DFT results

TASK on r2SCAN geometries run on InN (P63mc) with Si on 2.78% of the In sites (8.9×10²⁰ cm⁻³), periodic array of neutral dopants, at the undoped r2SCAN lattice, no spin-orbit coupling (remark: not checked against measurements) finished: εF − εc for rigid undoped-host bands at matched electron concentration = 1.530 eV, Fermi-level DOS of the undoped crystal in the rigid-band approximation (RBA) at the same electron density n = 1.5e+21 per eV per cm³
r2SCAN meta-GGA run on 4H-SiC, F_C-Sc_Si associate, 4H polytype, charge +2, on the C site with 4 Si at 1.88 to 1.90 Å and the Si site with 4 C at 1.88 to 1.89 Å (remark: such values missed their lab check) finished: Si 2p XPS binding energy shift from the pristine host (initial-state approximation, one atom 3.4 Å away from the defect center) = 0.57 eV, C 1s XPS binding energy shift from the pristine host (initial-state approximation, one atom 3.5 Å away from the defect center) = 1.15 eV, C 1s XPS binding energy shift from the pristine host (initial-state approximation, one atom 3.6 Å away from the defect center) = 1.22 eV, carbon 1s initial-state core-level shift (CLS) in binding energy with respect to the pristine crystal, for the one atom with the lower value among 2 inequivalent types 3.7 Å from the center of the defect = 0.97 eV, initial-state C 1s core-level binding energy shift relative to the pristine crystal for an atom 3.7 Å from the defect center (higher value of 2 inequivalent site types at that distance) = 1.18 eV
r2SCAN+rVV10 run on amorphous SiO2 with 4.1 OH per nm², etch step (*O)SiF3 + HF(g) + NH3(g) → *OH + NH3(g) + SiF4(g) (HF breaking the last Si-O back bond, with NH3 as the proton's relay; once the site has reacted with 1 HF), at a site where one Si atom starts bonded to F at 1.56, F at 1.57, F at 1.57, O at 1.59 Å, 1.45 nm² cell (remark: one patch of a glass that a learned potential made; one site of one small amorphous model; the saddle covers only a later part of the step; the surface is metastable, as it has a lower form) finished: zero-point correction to the activation barrier from the adsorbed state = -0.06 eV, ZPVE correction to the saddle-point energy relative to isolated reactants = 0.13 eV
rev-vdW-DF2 run on bare CoSi2(111), ending in a Si-Co-Si trilayer, ordered monolayer of the phosphonic acid C6H7O3P (R-PO(OH)2 → RPO3H* + ½ H2, R = phenyl), 3.28 molecules per nm², 2 per cell (remark: this kind of calculation missed its lab check; such tilts were far too large; a proton has passed between the heads, so the equation gives their average form) finished: mean chain tilt from the substrate normal = 41 °
ωB97X-D3(BJ) run on the transition state of the gas-phase protolysis Pt(CH3)CpI2 + HI → PtCpI3 + CH4, singlet path finished: H-C distance (forming bond) = 1.31 Å, Mayer bond order between the bond-forming H and C atoms = 0.45
HSE06 hybrid DFT run on monoclinic HfO2 (P21/c), Ca on Hf's site next to interstitial H, net spin 1 μB at charge -2 and 0 μB at charge -3, in a metastable form at charge -2 (remark: one charge is never the lowest (negative U); the pair isn't bound at some charges) finished: mass-weighted displacement ΔQ between charge states -2 and -3 = 4.18 amu^½ Å, maximum atomic displacement between charge states -2 and -3 = 0.54 Å
DD-r2SCAN run on zincblende ZnSe (F4̄3m), As_Se center, net spin 0 μB at charge +1 and 1 μB at charge 0 (remark: such values missed their lab check) finished: vertical optical emission energy, conduction band to defect, charge +1 before capture = 0.13 eV, vertical optical ionization energy, hole to the valence band, initial charge state +1 = 2.67 eV
ωB97M-V/C-PCM//B3LYP-D4 run on aqueous-phase scission of the silicon–oxygen bond in Si(OH)₂F-OSi(OH)₃ (a molecular model for SiO₂) by the HF₂⁻ ion, 3 further explicit waters, etchant at 1 mol/L, associative path (remark: this method missed its lab check) finished: free energy of activation ΔG_act (25 °C, max. rise from reactants or any prior minimum) = 39.6 kJ/mol, log10(k_Eyring/s⁻¹) per bond at 25 °C with 1 mol/L etchant = 5.9
PBEsol on rescaled r2SCAN geometries run on additional B atom in a-Ru₅₀Ta₅₀, in one cell, at the most stable site, with nearby atoms Ru 2.08, Ru 2.14, Ru 2.18, Ta 2.31, Ru 2.50, Ta 2.59, Ta 2.61, Ta 2.67 Å away, without zero-point energy (remark: not checked against measurements; a learned potential made the glass) finished: E_sol per atom at the most stable site, α-rhombohedral B reference = -1.36 eV
rev-vdW-DF2 run on dissociation of SiHCl₃* into SiCl₃* and H* on the Si-terminated C54 TiSi₂(111) surface precovered with 5.9 I atoms/nm², 1.36 nm² cell (remark: this method missed its lab check on clean surfaces' barriers; the layer has a lower arrangement that the search missed; the barrier may be too high, as the path starts above the reactants' lowest state; the surface itself rearranges; the layer rearranges into a higher form than its reference, and a lower one may exist; the clean surface's value is doubtful) finished: TS energy shift, covered minus clean surface, gas-referenced = 1.42 eV
PW6B95-D3(BJ)//ωB97X-D3(BJ) run on gas-phase F/N(CH₃)₂ exchange between IrF₆ and Al(N(CH₃)₂)3 yielding Ir(N(CH₃)₂)F₅ and Al(N(CH₃)₂)2F (remark: not checked against measurements; spin-contaminated; strong spin-orbit coupling is left out) finished: enthalpy of reaction at 298 K = -289.1 kJ/mol
r2SCAN meta-GGA run on rutile GeO2 (P42/mnm) with W on 2.08% of the Ge sites (7.5×10²⁰ cm⁻³), periodic array of neutral dopants, at the undoped r2SCAN lattice, site symmetry mmm, no spin-orbit coupling (remark: not checked against measurements; another form is close in energy, and other methods may prefer it; dopant states pin the Fermi level, so the carrier count is an estimate) finished: penetration of the Fermi level into the conduction band = 0.238 eV